Calculated properties

We ran r2SCAN+rVV10 on Sc<sub>5</sub>Al<sub>3</sub> (100) (I4/mmm) (film 10.9 angstroms in thickness) and found that its density of states within about 0.2 eV of the Fermi level is 1.094 states/eV per atom.

When the (010) surface of Sc3Ru2Co (Cmmm) (13.3 Å film) is calculated with HSE06, the density of states within about 0.2 eV of the Fermi level is 0.332 states/eV per atom.

We ran BEEF-vdW on the (100) surface of Ni2AuCu (I-4m2) (7.3 Å film) and found that its density of states within about 0.2 eV of the Fermi level is 1.210 states/eV per atom, its spin polarisation near the Fermi level is -68.48 % and its largest spin moment on one atom is 0.576 μB.

When RaMnSbF (P4/nmm) is calculated with HSE03 (remark: not the ground state), the density of states within about 0.2 eV of the Fermi level is 0.179 states/eV per atom, the spin polarisation near the Fermi level is -57.07 % and the largest spin moment on one atom is 4.472 μB.

We ran HSE12 on the (11-20) surface of MgGa (P-6m2) (4.7 Å film) and found that its density of states within about 0.2 eV of the Fermi level is 0.310 states/eV per atom.

When La<sub>2</sub>RhAs<sub>2</sub> (11-20) (P6<sub>3</sub>/mmc) (film 4.2 angstroms in thickness) is calculated with r2SCAN, the density of states within about 0.2 eV of the Fermi level is 0.736 states/eV per atom.

We ran LDA on CuSnSb<sub>2</sub> (110) (I-42d) (film 10.9 angstroms in thickness) and found that its density of states within about 0.2 eV of the Fermi level is 0.359 states/eV per atom.

When the (100) surface of Hf2CuGa2 (P4/mbm) (9.5 Å film) is calculated with r2SCAN (remark: doubtful), the density of states within about 0.2 eV of the Fermi level is 0.544 states/eV per atom.

When the (110) surface of Zr4PdAg (P4/mmm) (9.3 Å film) is calculated with HSE06, the density of states within about 0.2 eV of the Fermi level is 0.714 states/eV per atom.

When Hf<sub>6</sub>PtTe<sub>2</sub> (10-10) (P-62m) (film 6.6 angstroms in thickness) is calculated with r2SCAN, the density of states within about 0.2 eV of the Fermi level is 1.073 states/eV per atom.

When LaCoBN (P4/nmm) is calculated with HSEsol+SOC, the density of states within about 0.2 eV of the Fermi level is 0.142 states/eV per atom.

We ran TM on a (001) thin film of BaCuSe<sub>2</sub> (~9 Å thick, indexed on the ordered crystal's axes, outermost Se replaced by S) and found that its density of states within about 0.2 eV of the Fermi level is 0.388 states/eV per atom.